ZrPd (space group P4/nmm, no. 129), on the lattice of NbPd
functional: PBEsol
compression modulus: 216 GPa

Bi2Se2Te (space group I4/mmm, no. 139)
functional: r2SCAN
DOS within ~0.2 eV of E_F: 0.293 states/eV per atom